Calculations on a neutral Mg self-interstitial in monoclinic Na2MgSiO4 [Pc] (supercell size: 32 atoms) with WC yield a calculated widest DOS gap near the Fermi level E_F of 2.858 eV and a calculated energy of the lowest unoccupied state relative to the highest occupied state of 0.675 eV.

With WC, we obtain for Fe substituting for Ag in Ag [Fm-3m] (1 in 27) (remark: doubtful) a density of electronic states g(E) within roughly 0.4 eV on either side of the Fermi level of 0.392 states/eV per atom.

With PBEsol, we obtain for trigonal CrCdSTe(11-20) [P3m1] (slab thickness = 5.7 Å) (remark: doubtful) a density of electronic states g(E) within roughly 0.2 eV on either side of the Fermi level of 0.179 states/eV per atom and a spin polarization ratio near the Fermi energy of 94.95 %.

With HSE06, we obtain for a freestanding sheet of germanium monohydride an electron affinity χ of 3.16 eV.

With PBEsol, we obtain for monoclinic InGa2Al3As6(010) [Cm] (slab thickness = 18.3 Å) a calculated bandgap energy of 0.82 eV.

Calculations on Cd substituting for Li in trigonal LiAg2 [P-3m1] (1 out of 9) with PBE yield an a-axis length of 2.933 Å, a unit-cell parameter c of 6.941 Å, a mean dopant–neighbour distance over the 12 closest atoms of 2.893 Å and a change in average atomic volume of 1.404 %.

Calculations on a neutral Si vacancy defect (next to 6 Pd and 3 Pt) in trigonal PtPdSi [P31m] (supercell size: 27 atoms) with PBE yield an average outward displacement of the defect's nearest neighbors of 0.013 Å and a maximum host-atom displacement Δr_max of 0.154 Å.

Calculations on tetragonal yttrium nickel borocarbide [I4/mmm] with PBEsol yield an E_form of -0.55 eV per atom.

With PET-OMAD-S (machine-learned potential), we obtain for rhombohedral LiAg(10-10) [R-3m] (slab thickness = 4.2 Å) a surface formation energy of 0.86 J/m².

Calculations on Co substituting for Ni (site 1 of 2) in TiPtNi2Si4 [Pm] (1 in 8) with r2SCAN+rVV10 (remark: doubtful: it includes the strain energy of another functional's geometry) yield a ΔE_sub of 0.25 eV.

With r2SCAN, we obtain for Au substituting for Ga in trigonal SrGaAl2Si [P-3m1] (1 out of 8) an a-axis length of 4.182 Å, a unit-cell parameter c of 15.34 Å, a mean dopant–neighbour distance over the 4 closest atoms of 2.578 Å and a change in average atomic volume of -0.005 %.

With PET-OMat-S (machine-learned potential), we obtain for Fe6Co4NiPd [I4/mmm] a G_H of 66.27 GPa, a Hill Young's modulus E_H of 176.0 GPa, a highest Γ-point phonon frequency of the simulation cell of 307.4 cm-1 and a mixing energy relative to Fe3Co2Ni and Fe3Co2Pd in the P4/mmm structure of 9.616 meV per atom.

With r2SCAN+D3(BJ), we obtain for CdI2-type MgI2 [P-3m1] (remark: doubtful: it includes the strain energy of another functional's geometry) an E_form of -1.47 eV per atom. When MgI2 (P-3m1) is measured, the formation enthalpy is -86 kcal/mol (298 K).

Calculations on TiAlO3 [R3c] with PBEsol yield a density of electronic states g(E) within roughly 0.4 eV on either side of the Fermi level of 0.495 states/eV per atom, a spin polarization ratio near the Fermi energy of 91.61 %, a maximum atom-resolved spin moment of 0.679 μ_B and a mixing energy relative to Al2O3 and Ti2O3 in the R-3c structure of 141.7 meV per atom.

Calculations on cubic MoAl12 [Im-3] with optB88-vdW yield a density of electronic states g(E) within roughly 0.4 eV on either side of the Fermi level of 0.314 states/eV per atom.

Calculations on SnSiGe2 [P1] with LDA yield an a-axis length of 4.081 Å, a b-axis lattice constant of 7.074 Å and a unit-cell parameter c of 10.77 Å.

Calculations on beta-silicon nitride(0001) (slab thickness = 7.3 Å) with WC yield an electron affinity χ of 3.96 eV. In experiments on Si3N4 (amorphous), the electron affinity is 2.1 eV.

Calculations on tetragonal RuIr(110) [P4/mmm] (slab thickness = 5.7 Å) with PBE yield a density of electronic states g(E) within roughly 0.2 eV on either side of the Fermi level of 1.498 states/eV per atom.

Calculations on hexagonal Ba2AgAuBi2(11-20) [P-6m2] (slab thickness = 5.0 Å) with SevenNet-0 (machine-learned potential) yield a surface formation energy of 0.39 J/m².

Calculations on a neutral Zn vacancy (site 1 of 3) in MgZn2O3 [Pmm2] (24-atom cell) with r2SCAN yield a net spin magnetisation per cell of 2 μ_B and a maximum atom-resolved spin moment of 0.385 μ_B.

Calculations on monoclinic In3Ga5Se8 [Cm] with PBE+D3 yield a calculated bandgap energy of 0.59 eV.

With r2SCAN, we obtain for pyrite-type palladium diselenide(001) (slab thickness = 9.5 Å) (remark: doubtful) a density of electronic states g(E) within roughly 0.2 eV on either side of the Fermi level of 0.379 states/eV per atom.

With r2SCAN, we obtain for Al substituting for As in cubic V6SiAs [Pm-3] (1 out of 4) an a-axis length of 4.707 Å, a mean dopant–neighbour distance over the 12 closest atoms of 2.657 Å and a change in average atomic volume of 0.588 %.

Calculations on Ga substituting for Pt in tetragonal W6RhPt [P4/mmm] (1 out of 4) with MACE-MPA-0 (machine-learned potential) yield a ΔE_sub of 0.63 eV.

Calculations on rhombohedral GaAlO3(0001) [R-3] (slab thickness = 4.4 Å) with PET-MAD-S 1.6+D3(BJ) (machine-learned potential) yield a surface formation energy of 1.52 J/m².

Calculations on a neutral O vacancy defect in cuprite (copper(I) oxide) (O-rich limit, 24-atom supercell) with LDA (remark: doubtful: it includes the strain energy of another functional's geometry) yield a formation enthalpy of 3.35 eV.

With PBEsol, we obtain for hexagonal TiTaSi2(11-20) [P-6m2] (slab thickness = 7.3 Å) a surface formation energy of 2.15 J/m².

Calculations on monoclinic Sc3Ga2N5(100) [C2/m] (slab thickness = 9.0 Å) with PW91 yield an E_vac − E_VBM of 4.07 eV.

Calculations on Cl substituting for O (site 2 of 3) in HfTi3O8 [C222] (1 in 24) with MACE-MPA-0 (machine-learned potential) yield a ΔE_sub of 3.01 eV.

With GLLB-SC, we obtain for orthorhombic Mg3CdH6F2 [Amm2] an effective mass of electrons of 0.63 mₑ.

Calculations on rhombohedral cadmium tin arsenide [R-3m] with PBEsol yield a density of electronic states g(E) within roughly 0.2 eV on either side of the Fermi level of 0.555 states/eV per atom and a Fermi-surface average of v_F of 7.923 10⁵ m/s.

With SevenNet-l3i5 (machine-learned potential), we obtain for Pd2Ni3 [I4/mmm] (remark: doubtful: it relaxed to a cell whose proportions differ from the given one's by over 8%; without LO-TO splitting) a maximum zone-center phonon frequency (no LO-TO splitting) of 286 cm-1.